Simulation summary

At the r2SCAN level, Y3PdO (space group Pnma) shows a net magnetization of 0.00 μ_B/atom.
According to AMSET without the carriers' screening of phonons (r2SCAN's bands fitted to HSE06's, with spin-orbit coupling), MgZn2Se3 (space group Cmc21) (temperature: 600, bands: hse06, carriers: electrons, doping: 19) has an AMSET-calculated electron mobility μ$_{e}$ at 600 K of 102 cm²/(V s), a μ$_{e}$ (AMSET, 600 K, second-best axis) of 104 cm²/(V s), a POP share of the total electron scattering rate at 600 K (pure crystal) of 96 %, an inverse electron lifetime due to polar phonons in the impurity-free crystal at 600 K of 92.9 per ps, an electron drift mobility μ computed using AMSET at a carrier density of 10¹⁹ cm⁻³ and 600 K of 77 cm²/(V s) and an electrical conductivity at an electron concentration of 10¹⁹ cm⁻³ and 600 K (AMSET) of 123 S/cm.
At the r2SCAN level, Y$_{5}$Si$_{3}$C (space group No. 193) shows a ρ$_{calc}$ of 4.49 g/cm^3, an energy above the lowest-energy combination of other phases of 48 meV per atom, a cohesive energy (E$_{coh}$) of 5.41 eV per atom and a N(E$_{F}$) of 0.70 per eV per atom.
At the HSE06 with spin-orbit coupling level, TaBr$_{4}$Cl (space group No. 2) shows an E$_{inv}$ (HSE06, negative for inverted bands) of 3.12 eV, a SOC-included electronic gap at the HSE06 level of 2.97 eV and a HSE06 topological band gap of 0.00 eV.
At the r2SCAN level, Ho$_{2}$V$_{2}$C$_{3}$ (space group No. 12) shows a ρ$_{calc}$ of 7.96 g/cm^3, an energy above the lowest-energy combination of other phases of 21 meV per atom and a N(E$_{F}$) of 0.41 per eV per atom.
At the r2SCAN+rVV10 level, Hg4In5Te (space group C2/m) shows a width of the photon-energy range with indefinite permittivity of 0.00 eV, a chroma C* of 4, a color coordinate L* of 91, an a* (+ red, − green) of -2, a b* component in CIE L*a*b* color space of 3 and a minimum plasma energy over polarizations of 5.47 eV.
At the r2SCAN, Reuss's bound at 300 K level, MgNi$_{3}$P$_{2}$ (space group No. 12) shows a bulk modulus (Reuss bound) at room temperature calculated with r²SCAN of 149.4 GPa.
According to r2SCAN, the (211) facet of Ni$_{2}$B (dinickel boride) (space group No. 140) (nonmagnetic calculation) has a surface formation energy of 2.41 J/m^2.